First-principles data

| Crystal | Case | Theory | Remark | Result |
|---|---|---|---|---|
| NbNi3/AlGaN2 (000-1) metal-semiconductor junction | - | r2SCAN with HSE06 band edges | this method failed its lab check | φBn 1.72 eV; φBp 2.46 eV |
| VCoSi/AlGaN2 (000-1) metal-semiconductor junction | - | r2SCAN with HSE06 band edges | this method failed its lab check | φBn 1.85 eV; φBp 2.34 eV |
| I41/amd Mo2N (001)/Cmcm SnSe (010) Schottky contact | - | r2SCAN+rVV10 with HSE06 band edges | this method failed a lab check: a barrier's change between two metals on one substrate | φBn -0.28 eV; φBp 0.77 eV |
| I4/mmm HfH2 (101)/I-42d CuBSe2 (110) Schottky contact | - | r2SCAN+rVV10 with HSE06 band edges | this method failed a lab check: a barrier's change between two metals on one substrate | φBn 1.29 eV; φBp 1.05 eV |
| Al in place of Si at the interface of MoSi2(001) on Si(110) | 1.59×10¹⁴ per cm² | r2SCAN | an idealized interface; this method failed its lab check | electron Schottky barrier height 0.49 eV; φB,p 0.29 eV |
| WNi4/diamond (001) metal-semiconductor junction | - | r2SCAN with HSE06 band edges | this method failed its lab check | φBn 4.38 eV; φBp 0.91 eV |
| Ni3B/GaAs (110) metal-semiconductor junction | - | r2SCAN with HSE06 band edges | this method failed its lab check | φBn 0.74 eV; φBp 0.49 eV |
| Fm-3m Al (100)/R-3m Ca2AsI (10-14) Schottky contact | - | r2SCAN+rVV10 with HSE06 band edges | this method failed a lab check: a barrier's change between two metals on one substrate | φBn 0.79 eV; φBp 1.31 eV |
| Ta5Si3 on Si(001), with segregated H | - | r2SCAN with HSE06 band edges | this method failed its lab check | φBn 0.48 eV; φBp 0.64 eV |
| Hf3Rh5/Ga2AsSb (110) metal-semiconductor junction | - | r2SCAN with HSE06 band edges | this method failed its lab check | φBn 0.19 eV; φBp 0.22 eV |
| Au (111) on an orthorhombic perovskite-structured NaTaO3 (120) substrate | - | r2SCAN+rVV10 with HSE06 band edges | - | φBn 0.88 eV |
| Bi (0001) on a TiO2-terminated cubic perovskite-structured BaTiO3 (001) substrate | - | r2SCAN+rVV10 with HSE06 band edges | - | φBn 0.37 eV |
| Nb2AlC on AlSb(001) | - | r2SCAN with HSE06 band edges | this method failed its lab check | φBn 0.58 eV; φBp 0.99 eV |
| Zr3In/AlN (000-1) metal-semiconductor junction | - | r2SCAN with HSE06 band edges | this method failed its lab check | φBn 0.64 eV; φBp 4.97 eV |
| Bi (0001) on a fluorite-structured BaF2 (110) substrate | - | r2SCAN+rVV10 with HSE06 band edges | - | φBn 4.55 eV |
| Pt/F-terminated diamond (001) metal-semiconductor junction | - | r2SCAN with HSE06 band edges | this method failed its lab check | φBn 2.53 eV; φBp 2.77 eV |
| Ga/BeTe (110) metal-semiconductor junction | - | r2SCAN with HSE06 band edges | this method failed a lab check: a barrier's change between two contacts on one III–V crystal; this method failed a lab check: a barrier's change between two nitrides or other such compounds on Si or Ge | φBn 1.39 eV; φBp 1.02 eV |
| CoP on β-Ga2O3(100) | - | r2SCAN with HSE06 band edges | this method failed its lab check | φBn 0.43 eV; φBp 3.76 eV |
| PdSb/4H-SiC (000-1) metal-semiconductor junction | - | r2SCAN with HSE06 band edges | this method failed its lab check | φBn 1.19 eV; φBp 1.94 eV |
| P-6m2 MoP(0001) on P4/nmm NdSF(001) | - | r2SCAN+rVV10 with HSE06 band edges | this method failed a lab check: a barrier's change between two metals on one substrate; 4f levels left out | φBn -0.19 eV; φBp 2.24 eV |
| Cmcm HfSi2 (010)/F-43m BN (100) Schottky contact | - | r2SCAN+rVV10 with HSE06 band edges | this method failed a lab check: a barrier's change between two metals on one substrate | φBn 4.15 eV; φBp 1.65 eV |
| Fm-3m Rh (111)/Fd-3m ZnAl2S4 (110) Schottky contact | - | r2SCAN+rVV10 with HSE06 band edges | this method failed a lab check: a barrier's change between two metals on one substrate | φBn 1.45 eV; φBp 1.96 eV |
| Yb3Si5/ZnO (000-1) metal-semiconductor junction | - | r2SCAN with HSE06 band edges | this method failed its lab check | φBn -0.05 eV; φBp 2.55 eV |
| I4/mcm Ta2Ni (110)/P4/mmm Ca3BN3 (110) Schottky contact | - | r2SCAN+rVV10 with HSE06 band edges | this method failed a lab check: a barrier's change between two metals on one substrate | φBn -0.15 eV; φBp 1.44 eV |
| ZrAg/6H-SiC (0001) metal-semiconductor junction | - | r2SCAN with HSE06 band edges | this method failed its lab check | φBn 1.13 eV; φBp 1.78 eV |
| Yb3Ge5/4H-SiC (0001) metal-semiconductor junction | - | r2SCAN with HSE06 band edges | this method failed its lab check | φBn 1.26 eV; φBp 1.88 eV |
| P-6m2 WN (0001)/R-3 YI3 (0001) Schottky contact | - | r2SCAN+rVV10 with HSE06 band edges | this method failed a lab check: a barrier's change between two metals on one substrate | φBn 3.07 eV; φBp 0.31 eV |
| Fm-3m ScB12 (110)/F-43m BN (110) Schottky contact | - | r2SCAN+rVV10 with HSE06 band edges | this method failed a lab check: a barrier's change between two metals on one substrate | φBn 2.22 eV; φBp 3.58 eV |
| a-Zr0.9Sc0.1O1.19N0.51 on GaN | - | r2SCAN with hybrid band edges | a learned potential made the glass; this method failed a lab check: barrier for electrons | electron injection barrier 0.586 eV |
| ZrIr2/H-terminated diamond (001) metal-semiconductor junction | - | r2SCAN with HSE06 band edges | this method failed its lab check | φBn 4.07 eV; φBp 1.23 eV |
| 1L-SnSe2/Ca2N | - | r2SCAN+rVV10 with HSE06 band edges | the sheet didn't stay whole; this method failed a lab check: a barrier's change between two contacts, against spectra | φBn -0.021 eV; φBp 1.456 eV |
| P-3m1 PtSe2 (0001)/P-3m1 CaMg2Sb2 (0001) Schottky contact | - | r2SCAN+rVV10 with HSE06 band edges | this method failed a lab check: a barrier's change between two metals on one substrate | φBn 1.33 eV; φBp -0.15 eV |